We ran HSE on a N–Ga defect pair (N_O–Ga_Al) in alpha-Al₂O₃ (#167) (charge +2, spin 1/2, about C1 symmetry, nucleus: N with 1 O at 1.44 Å and 3 Al at 1.96 to 2.10 Å, part of the defect and with the most spin) and found that its p-projected spin magnetization within the atom's PAW sphere is 0.513 electrons.
When an O–Si defect pair (Oᵢ–Si_Y) in bixbyite Y₂O₃ (most stable configuration of each charge state) is calculated with DD-r2SCAN (remark: not checked against measurements), the defect relaxation volume in charge state +1 at EF = E_VBM is -4.0 Å^3, the relaxation volume ΔV_rel of the +1 charge state, Fermi energy at the conduction band edge is 0.7 Å^3, the minimum dE_f/dε over defect orientations for biaxial tensile strain in the (001) plane, q = +1, EF at the VBM is 27 meV/%, the (dE_f/dε_∥)_max over orientations, (001) biaxial strain, tension positive, q = +1, EF = E_VBM is 52 meV/%, the minimum ∂E_form/∂ε over orientations, uniaxial tension along [110] with lateral relaxation, charge state +1, Fermi level at Ev is -33 meV/% and the strain coefficient of the formation energy (tension positive) for uniaxial loading along [110] with free lateral relaxation, most positive over orientations, charge +1, Fermi level at EV is 63 meV/%.
When a surface O atom (bonded to H and Si, and to Al of the adsorbate; level with the adsorbate-free surface's top heavy atom) beside intact adsorbed AlEt3 on dried non-crystalline SiO₂ with strained, surface-exposed Si and free OH at an areal density of 1.4 nm⁻² (areal coverage of 0.69 per square nanometer) is calculated with HSE06 ΔSCF on r2SCAN+rVV10 geometries (remark: its lab check passed, but had no case like this; one small patch, and a learned potential made the glass; the surface is metastable, as it has a lower form; at best metastable, as a reacted form is lower), the O 1s binding energy (referenced to the vacuum level of the adsorbate-free surface, calibrated to one measured line) is 539.57 eV and the O 1s binding energy shift relative to the substrate peak is 1.41 eV.
We ran r²SCAN on a free-standing 0.87 nm diameter [111] nanowire of OsSi (#221) (24 atoms per unit cell, composition Os₁₂Si₁₂, T = 300 K, transport along the wire axis, projected onto atomic spheres) (remark: another spin state competes) and found that its ballistic conductance projected onto the under-coordinated atoms, normalised to the total is 84.0 %.
When Sr and Sn co-doped wurtzite AlN (12.5% and 12.5% of cation sites, respectively) (zero stress, single Al₃₆Sr₆Sn₆N₄₈ SQS, homogeneous polarization switching via the nonpolar h-BN-like phase) is calculated with r2SCAN+rVV10, the volume per cation site at the transition state is 22.96 Å^3, the c/a (TS) is 1.242 and the calculated Eg (at the transition state) is 1.76 eV.
We ran PBEsol (partly with r2SCAN force constants) + T-matrix and Boltzmann transport on a P interstitial defect in monoclinic HfO₂ (charge state +3, free-carrier scattering neglected, defect concentration 1×10²⁰ cm⁻³, lattice parameters a < b < c) (remark: the same calculation in r2SCAN missed its lab check on dopants that give free carriers; the defect's scattering is probably a little low; the host's anharmonic force constants fit less well than usual) and found that its a-axis phonon thermal conductivity at room temperature is 9.78 W/mK, its b-axis lattice thermal conductivity κ_lat at room temperature is 11.0 W/mK and its κ_lat normal to the ab plane at room temperature is 8.50 W/mK.
We ran rev-vdW-DF2 on splitting of SiH(CH₃)₃* into SiH(CH₃)₂* and CH₃* on the (110) face of molybdenum with preadsorbed fluorine at 10.7 × 10¹⁴ cm⁻² (1.12 nm² of surface per periodic cell) (remark: this method missed its lab check on clean surfaces' barriers; the layer has a lower arrangement that the search missed; the layer rearranges into a higher form than its reference, and a lower one may exist; only an estimate, as no saddle converged; the clean surface's value is doubtful) and found that its transition-state destabilization relative to the clean surface, both energies referenced to the gas (positive = less stable) is 0.07 eV.
We ran PBEsol on rescaled r2SCAN geometries on an extra B atom in amorphous TaN (in one cell, at the most stable site, with nearby atoms Ta 2.13, Ta 2.14, Ta 2.20, Ta 2.27, Ta 2.31, Ta 2.42 Å away, without zero-point energy) (remark: not checked against measurements; the glass itself settled at a site, which makes this unsure; a most stable site has a host atom moved to another place, and a lower one may have been missed; a learned potential made the glass) and found that its E_sol per atom at the most stable site, α-rhombohedral B reference is -0.71 eV.
We ran RPBE//rev-vdW-DF2 on O transfer from adsorbed N₂O to the surface, leaving adsorbed N₂, on Rh(111) already bearing 1.9 MeCp ligands per square nanometer (1.57 nm² of surface per periodic cell) (remark: the clean surface's cell may differ in width; the top lies below the separated reactants or products) and found that its transition-state destabilization relative to the clean surface, both energies referenced to the gas (positive = less stable) is -0.28 eV.
When Mg on Si's site in 3C-SiC (F-43m) (3C polytype, charge 0, spin 1, about C3v symmetry, nucleus: C with 3 Si at 1.84 to 1.86 Å and 1 Mg at 2.14 Å, with the most spin, mean of 3 alike) is calculated with PBEsol on HSE06 geometries, the ¹³C isotropic hyperfine parameter a_iso is 11.9 MHz, the axial component b of the carbon-13 hyperfine tensor (A∥ = a + 2b) is 15.3 MHz and the N↑ − N↓ in the atom's Voronoi cell is 0.337 electrons.
When the reaction AlH(CH3)2Cl* + NiCl* → Al(CH3)2Cl* + NiHCl* on Al-terminated NiAl(100) is calculated with harmonic transition-state theory on r2SCAN+rVV10//rev-vdW-DF2 (remark: the same calculation in rev-vdW-DF2 missed its lab check on barriers; a bond is so stretched that an adsorbate may be little more than its pieces; further bonds break past the saddle), the log10 of the forward reaction rate per site in s⁻¹ at unit coverages and 200 °C is 5.4, the log10 of the forward reaction rate per site in s⁻¹ at unit coverages and 300 °C is 6.9 and the log10 of the forward reaction rate per site in s⁻¹ at unit coverages and 400 °C is 8.0.
When monolayer PbGeS₂ in the SnS structure, Ge and S on top, Pb and S at the bottom (in a form that is relaxed from a start with the two planes slid opposite ways, and the metals close together between the chalcogens, on the polar form's lattice) is calculated with LDA (remark: not checked against measurements), the total-energy difference E − E(polar) is 387.32 meV per 4-atom cell.
We ran HSE06 on r2SCAN geometries on an O atom (bonded to 1 Ga and 2 Zn at 1.85 to 2.00 Å) in amorphous gallium-zinc oxide (1:2 Ga:Zn) (melt-quench model no. 7, without defects) (remark: such values missed their lab check; a learned potential made the glass) and found that its ¹⁷O NMR quadrupolar coupling parameter C_Q is 4.47 MHz.
We ran PBE0-D3(BJ)//ωB97X-D3(BJ) on the gas-phase dissociation MnCp(CO)(PF3) → MnCp(CO) + PF3 (remark: not checked against measurements; a ground state's spin is unsure) and found that its bond dissociation energy at 0 K is 0.87 eV.
We ran HSE06-D3(BJ)//r2SCAN+rVV10 on the ligand transfer F* + AlCl(CH3)2 → CH3* + AlFCl(CH3), which hands CH3 to the added Zr atom (originally bonded to 6 F) on β-ZrF₄(100) + 1 ZrF₄ unit (simulation cell with a 1.54 nm² cross-section parallel to the surface) (remark: not checked against measurements; a surface atom is also pulled from its site) and found that its energy of reaction from the isolated reactants to the adsorbed products, without desorption is -1.41 eV.
When the reaction SiHCl3* → SiHCl2* + Cl* on Si-terminated TaSi2(10-12) precovered with 7.9 Cl per nm² (1.53 nm² cell) is calculated with RPBE//rev-vdW-DF2 (remark: the surface itself rearranges; the layer rearranges into a lower form than its reference; the layer has a lower arrangement that the search missed; counts from the reactant's rearranged layer; the top may be too high, as its layer is in a higher form than the reactant's; may include a further rebuilding of the surface; the reactant is unbound in this method, so this means little), the forward activation barrier from the adsorbed reactant is 2.92 eV.
We ran r2SCAN+rVV10 on a neutral In atom on Ge's site in clean strained-Ge (001) surface (2×1, −3.0% in-plane strain) (cell cross-section 1.20 nm² parallel to the surface) (remark: this method missed its lab check) and found that its layer-9-to-top-layer segregation energy, negative values favour segregation is -1.10 eV, its E_seg(9→2), negative = favourable is -0.42 eV, its segregation energy to the 3rd atomic layer from the 9th, between the dimer rows (negative = energetically favored) is -0.41 eV, its fourth-layer segregation energy between the dimer rows, referenced to the ninth layer, negative if favourable is -0.22 eV, its segregation energy from the ninth to the fourth atomic layer (under a dimer row), negative if favourable is -0.04 eV and its ΔE(9→6), negative when favorable is -0.06 eV.
When Be on the Al site in AlGaSb₂ (#115) (chemically ordered alloy, elemental reservoirs (Δμi = 0 for all species)) is calculated with HSE (remark: not checked against measurements), the defect formation energy E^f for a mid-gap Fermi level is 0.57 eV, the favored charge state for the Fermi level at the gap center is -1 e and the E_f(q = -1, EF = E_VBM) is 1.12 eV.
When an intermediate of the gas-phase ligand exchange VOCl3 + Al(C2H5)3 → VO(C2H5)Cl2 + Al(C2H5)2Cl (singlet, whose only reacting bonds are the old V-Cl and the new V-C) is calculated with ωB97X-D3(BJ), the length of the V–Cl bond that is cleaved in the reaction is 2.22 Å, the Mayer bond order of the V–Cl bond broken in the reaction is 1.06, the length of the Al–C bond that is cleaved in the reaction is 2.60 Å, the Mayer bond order of the Al–C bond broken in the reaction is 0.18, the V–C distance (bond formed in the reaction) is 2.13 Å and the Mayer bond order of the V–C bond formed in the reaction is 0.96.
When an ordered monolayer of the phosphonic acid C12H27O3P (R-PO(OH)2 → RPO3H* + ½ H2, R = dodecyl) on bare (111)-oriented palladium surface (4.36 molecules/nm², 2 per cell) is calculated with optB88-vdW on rev-vdW-DF2 geometries (remark: this kind of calculation missed its lab check; r2SCAN+rVV10's magnetism here may be an artefact; such changes were mostly too negative; noisy by about 0.05 eV; without spin, though the layer may be magnetic), the ΔΦ is -1.56 eV.
We ran r2SCAN ΔSCF on HSE06 geometries on a Zr atom (bonded to 7 O at 2.06 to 2.28 Å; 3.3 Å from the defect's centre; 4.9 Å into the amorphous ZrO2 from the other interface) at interstitial H (charge +1; 5.1 Å into the amorphous ZrO2 from the interface) in a stack of amorphous ZrO2 on amorphous Al2O3 (remark: atoms' shifts narrowly missed their lab check; one small model of the interface; includes a wider rearrangement of the stack) and found that its Zr 3d chemical shift relative to the same atom in the absence of the defect is 0.06 eV.
We ran HSE on N occupying a lattice site of Si with additional H near the interface between a film of Si₂N₂O and its Si(001) substrate (3.9 Å on the silicon side of interface no. 1) (remark: one site in one model; shallow levels aren't counted; includes a wider rearrangement of the stack) and found that its stable charge state at the Si VBM is 2 e and its defect charge state with the Fermi level at the Si conduction band edge is 0.00 e.
When Pd on Al's site in In3AlAs4 (P-43m) (an ordered alloy) is calculated with r2SCAN+rVV10, the dNN(Pd–As) at q = +2 is 2.42 Å and the displacement of Pd from the lattice site in charge state +2 is 0.07 Å.
When vacancy-mediated Pd diffusion in Mo₃Si (#223) (substitutional on the Mo site, paired with V_Mo) is calculated with PBEsol on r2SCAN geometries (remark: not checked against measurements; an upper bound; activation energies built on it missed their lab check), the migration energy along [010] is 3.09 eV, the upper bound on the 3D migration barrier is 3.28 eV and the highest saddle-point energy for solute jumps, relative to the most stable solute–vacancy pair is 1.83 eV.
We ran LAK on r2SCAN geometries on an O atom (bonded to 1 In and 3 Zn; 2.94 Å from the defect) at an O vacancy holding one H (charge +1; as H on metal; the missing O was bonded to 4 Zn; nearest metals Zn at 1.9 Å, Zn at 2.0 Å, Zn at 2.1 Å, Zn at 3.1 Å and Zn at 3.1 Å) in amorphous indium-zinc oxide (1:5 In:Zn) (remark: such values missed their lab check; a learned potential made the glass) and found that its ¹⁷O NMR quadrupolar coupling parameter C_Q is -1.40 MHz.
When a Zn interstitial defect in HfB₂ (#191) is calculated with optB86b-vdW on r2SCAN geometries (remark: not checked against measurements; may not be converged with the cell's size; it pushes an atom of B off its site), the solution energy of Zn relative to bulk Zn is 8.33 eV.
We ran HSE on a Ge dangling bond (backed by two Si and one Ge) with added OH near the interface of SiO2 on relaxed Si0.25Ge0.75(001) (1.4 Å into the Si0.25Ge0.75 from interface 1) (remark: one site in one model; its depth differs with its charge) and found that its total spin magnetic moment (q = 0) is 0.00 Bohr magnetons.
When B solute at the Σ9 (221)[11̄0] STGB in bcc W (replacing W, 1.11 solute atoms per nm²) is calculated with r2SCAN + Landauer transport (remark: this method missed its lab check on pure metals' clean boundaries; may not be converged), the impurity-induced excess boundary resistance (resistance × area) is 0.17 fΩ m², the specific resistance (resistance × area) is 2.01 fΩ m², the mean reflection coefficient for electrons is 62.6 % and the area-normalized Landauer conductance is 0.3112 ×10¹⁵ S/m².
We ran rev-vdW-DF2 on CH3CHI adsorbed on Ru(0001) precovered with 9.8 CO per nm² (1.02 nm² cell) (remark: an adsorbed state may be short-lived) and found that its d(C_ads–Ru_surf), shortest is 2.14 Å, its d(H_ads–Ru_surf), shortest is 1.90 Å, its d(I_ads–Ru_surf), shortest is 2.71 Å, its largest C-H bond length inside the adsorbate is 1.16 Å, its intramolecular C–C bond length of the adsorbed species is 1.52 Å and its C–I bond distance in the adsorbate is 2.24 Å.
When In-doped polar orthorhombic HfO₂ (Pca2₁) with In on 6.25% of cation sites and charge-compensating vacancies on 1.56% of O sites (biaxially strained (-2%) (001) film, single Hf₃₀In₂O₆₃ SQS, coherent polarization reversal through the tetragonal structure) is calculated with LDA (remark: not checked against measurements), the barrier height for polarization switching is 55.5 meV per formula unit, the E_reversed − E_initial (dopants fixed in place) is -3.0 meV per formula unit and the Ps along c (ΔP/2) is 57.5 μC cm⁻².
When MgCp2 adsorbed on bare TiN(111), ending in Ti (molecular adsorption, coverage 1.08 nm⁻²) is calculated with r2SCAN+rVV10 (remark: partly dissociated, with a bond stretched by over 18%; may include a change of the slab's magnetic state; the slab's magnetism is unchecked; the slab's magnetism is probably much exaggerated; at best metastable, as a reacted form is lower in r2SCAN+rVV10), the surface distortion energy is 0.62 eV, the distortion energy of the adsorbate, E_dist,ads is 9.72 eV, the interaction energy between the deformed adsorbate and the deformed surface is -14.08 eV and the nonlocal correlation contribution to the adsorption energy (dispersion) is -1.03 eV.
When a vacant Ti site in anatase TiO₂ (#141) (total magnetic moment 1 μB for q = -3 and 0 μB for q = -4) is calculated with HISS (remark: one charge is never the lowest (negative U); the host also self-traps holes; such values missed their lab check), the classical (Franck-Condon) emission energy for radiative hole capture at charge -4 is 0.13 eV and the optical ionization energy (vertical) for hole detrapping from charge -3 is 3.67 eV.